First-principles data

r²SCAN+rVV10 predicts that Ti(NMe2)4 adsorbed on Si(100)-(2×1), with one F on each dimer atom (coverage 0.85 per nm², intact) (remark: partly dissociated, with a bond stretched by over 18%; at best metastable, as a reacted form is lower in r2SCAN+rVV10) has a shortest interfacial Ti-F bond, adsorbate Ti to substrate F of 2.18 Å, a shortest interfacial N-Si bond, adsorbate N to substrate Si of 1.86 Å, a largest change in d(Ti–N) from the free to the adsorbed molecule of 0.374 Å, a largest change in d(C–N) from the free to the adsorbed molecule of 0.045 Å and a largest change in d(C–H) from the free to the adsorbed molecule of -0.015 Å.

r²SCAN+rVV10 gives TiCl4 adsorption on fluorinated rutile-phase SnO2(110) (4.7 F_t and 4.7 F_br per nm²) (coverage 0.78 per nm², intact) (remark: the gap nearly closes, so it's sensitive to the cell and method) a shortest interfacial Ti-F bond, adsorbate Ti to substrate F of 2.29 Å and a largest change in d(Ti–Cl) from the free to the adsorbed molecule of 0.109 Å.